Computed values

Calculations on inverse Heusler Mn2RuSi (F-43m) with rev-vdW-DF2 (remark: doubtful) yield a DOS near EF (about ±0.4 eV) of 0.492 states/eV per atom and a highest spin magnetic moment among all atomic sites of 2.460 Bohr magnetons.

Calculations on B2FeNi (010) (Amm2) (7.1 Å film) with CHGNet 0.3.0 (machine-learned potential) yield a surface energy of 1.56 J/m².

With r2SCAN, we obtain for SnSiO4 (P2) (remark: doubtful: it relaxed to a cell whose proportions differ from the given one's by over 8%) an average volume per atom of 13.9 Å³ per atom.

Calculations on a 2D form of ordered Sn0.5Ge0.5S (Pmc21) (1 layer) with HSE06@PBE yield a theoretical E_gap of 2.06 eV.